DFT results

VBaO3 [P1]
functional: r2SCAN+U shifted to the HSE06 gap
refractive index at 589 nm in a direction 10° from the a axis: 2.25
refractive index at 589 nm at 40° to the c axis: 2.59
n (λ = 589 nm, E at 43° to b): 2.91

RhNiAs [Pnma]
functional: r2SCAN meta-GGA
nearest-neighbour Ni–As distance: 2.28 Å
nearest-neighbour Rh–As distance: 2.45 Å